1. MgLa2TaO6 (R-3): DFT (r2SCAN) (remark: doubtful: a missing or small moment may come from starting with too little spin, or none) ΔEf -3.38 eV atom⁻¹
2. Sc4AsTeSe3 (P-1), P-1 order with 39% unlike pairs: DFT (r2SCAN) ΔEf -1.71 eV atom⁻¹